Simulation summary

## pristine Ru(0001), reaction HfCp(NMe2)3 → Hf(C5H5)(NMe2)2* + NMe2* (HfCp(NMe2)3 = (cyclopentadienyl)tris(dimethylamido)hafnium) at a full inhibitor layer of CF3COOH (bound by CF3COOH → C2O2F3* + ½ H2; 6.3 per nm²), 1.57 nm² supercell, gas pressure 10 Pa
transition-state theory on r2SCAN+rVV10 results
remark: not checked against measurements; a surface atom is drawn up, over an unknown barrier; from a constrained structure, not a true saddle; its electronic state is in doubt; the adsorbed precursor is ionized, so this holds only at about one per cell; the final products' energy is unknown; the top may be a constrained point on the way into the layer; with estimated vibrations
log10 of the site-normalized net reaction rate in s⁻¹ at 150 °C, with competing channels neglected: -72.7
log10 of the site-normalized net reaction rate in s⁻¹ at 250 °C, with competing channels neglected: -60.1
log10 of the site-normalized net reaction rate in s⁻¹ at 350 °C, with competing channels neglected: -51.6

## O vacancy near the SiO2/Si(001) interface (model 2), depth 0.2 Å in a-SiO2 from interface 1, site with 2 Si bonds, Fermi level at the Si valence-band maximum, referenced to O2 molecules
HSE06 hybrid DFT results
remark: one site in one model; not converged with the cell's size; not checked against measurements
defect formation energy in charge state +2: 7.45 eV